Ga2SiS (I-42d), (110) surface, 11.7 Å film / r²SCAN / VBM depth below vacuum: 5.34 eV
GaMo2C (#160), substitutional nitrogen on the carbon site, 1-in-7 replacement / r²SCAN / electronic density of states near the Fermi level (within about 0.4 eV): 0.568 states/eV per atom
Ga3Al3P5As (#1) / HSE / polycrystalline shear wave velocity: 3.896 km s⁻¹ / Debye temperature from elastic constants: 467.7 K
Pd6La2B (#164), neutral antisite palladium on the lanthanum sublattice, cell size N_atoms = 27 / vdW-DF-cx / electronic density of states near the Fermi level (within about 0.4 eV): 0.340 states/eV per atom
Ga3In5Se4S4 (#1), substitutional bromine on the selenium site (site 2 of 4), 1-in-8 replacement / HSE06+D3(BJ) / computed maximum gap around the Fermi energy: 1.002 eV / computed energy of the lowest unoccupied state relative to the highest occupied state: 0.000 eV
Pb5SSe3Te (#107), (100) slab, film thickness 4.3 Å / HSE / electron affinity: 3.09 eV
Zr2WMoC4 (P2/m), neutral Mo vacancy, 32-atom cell / r²SCAN / avg. 1NN radial relaxation around the defect (+ outward, − inward): 0.049 Å / maximum displacement of a host atom from its unrelaxed position: 0.114 Å
V5Cr (Cmmm), (100) surface, 10.4 Å film / HSE / electronic density of states near the Fermi level (within about 0.2 eV): 0.957 states/eV per atom